DFT results

r²SCAN+rVV10 run on LiInP₂Se₆ [#163] finished: E_f = -0.53 eV atom⁻¹
r²SCAN+rVV10 run on Cs2RaSbBr [P3m1], no spin finished: E_f = -1.21 eV atom⁻¹
r2SCAN meta-GGA run on SrGa₂Te₄ [#66] finished: E_f = -0.89 eV atom⁻¹
DFT (PBE) run on SnS₂ [#122], treated as non-magnetic finished: E_f = -0.32 eV atom⁻¹ [experiment: SnS2 (hexagonal, P-3m1): formation enthalpy -153.6 kJ/mol (298.15 K)]
r²SCAN+rVV10 run on La₂ThSnSe₃ [#9] finished: E_f = -1.80 eV atom⁻¹
r2SCAN meta-GGA run on Cd(AsF₆)F [#51], treated as non-magnetic finished: E_f = -2.34 eV atom⁻¹
r²SCAN+D4 run on H₂IBrO₂ [#2] finished: E_f = -0.31 eV atom⁻¹
r²SCAN+rVV10 run on NaOH·2H₂O [#31] finished: E_f = -1.21 eV atom⁻¹
r2SCAN meta-GGA run on Heusler Cu₂TiAl finished: E_f = -0.34 eV atom⁻¹
r²SCAN+D4 run on GeSb4Te4 [P-3m1] finished: E_f = -0.07 eV atom⁻¹
HSE06 hybrid DFT run on Ca₂NCl [#166] finished: E_f = -1.62 eV atom⁻¹
r²SCAN+rVV10 run on Ni₂Te₂BrCl [#25] finished: E_f = -0.46 eV atom⁻¹
r2SCAN meta-GGA run on NaPt₆Zn₄In [#65] finished: E_f = -0.54 eV atom⁻¹
r2SCAN meta-GGA run on LaNi₃Si₃ [#223] finished: E_f = -0.42 eV atom⁻¹
r²SCAN+U run on Ni₂TeO₆ [#136] finished: E_f = -1.04 eV atom⁻¹
r2SCAN meta-GGA run on Li₄RuO₅ [#87] finished: E_f = -1.73 eV atom⁻¹
r2SCAN meta-GGA run on URuPN [#129] finished: E_f = -1.31 eV atom⁻¹
PBE+U run on LiMnRe₃O₁₂ [#6] finished: E_f = -2.19 eV atom⁻¹
r2SCAN meta-GGA run on Zr4PtSi4 [C2/m] finished: E_f = -1.03 eV atom⁻¹
r²SCAN+rVV10 run on KTl₂Ag₃S₃ [#129] finished: E_f = -0.44 eV atom⁻¹
rev-vdW-DF2 run on BiI3-type ErI₃ finished: E_f = -1.40 eV atom⁻¹ [experiment: formation enthalpy -140 kcal/mol (298 K)]
r2SCAN meta-GGA run on YMnIn [Amm2] finished: E_f = -0.39 eV atom⁻¹
r2SCAN meta-GGA run on K₂LiAlH₆ [#164] finished: E_f = -0.35 eV atom⁻¹
r2SCAN meta-GGA run on EuTl [Pm-3m] finished: E_f = -0.53 eV atom⁻¹